Simulation summary

Sc4P3N (space group Pm-3m) / PBEsol (remark: doubtful: the cell and its end members may not have kept one structure) / energy of mixing ΔE_mix (reference states: ScN and ScP, both in space group Fm-3m) 266.4 meV per atom